Simulation summary

We ran PET-MAD, by classical dynamics on monoclinic Ca3Ga2P4 [C2/c] (temperature: 1200) and found that its linear thermal expansivity α averaged over 300–1200 K in MD with a foundation potential is 15.0 10⁻⁶/K.

We ran PET-MAD, by classical dynamics on tetragonal Ti2Pd9Bi [P4/mmm] (temperature: 1200) and found that its linear thermal expansivity α averaged over 300–1200 K in MD with a foundation potential is 17.0 10⁻⁶/K.

When tetragonal Hf2Zr2O [P4/mmm] (temperature: 1200) is calculated with PET-MAD, by classical dynamics, the linear thermal expansivity α averaged over 300–1200 K in MD with a foundation potential is 8.3 10⁻⁶/K.